According to Boltzmann equation in r²SCAN+U, Ag2CuMnO4 (P2/m) (remark: without scattering by spins) has a κ_lat anisotropy ratio (max/min) at 300 K from BTE calculations using r2SCAN with a Hubbard U correction of 3.14, a smallest principal value of the lattice thermal conductivity tensor at 300 K from the Boltzmann transport equation with r²SCAN+U of 6.10 W/m·K and an average lattice thermal conductivity at 300 K (r2SCAN+U) of 13.24 W/m·K.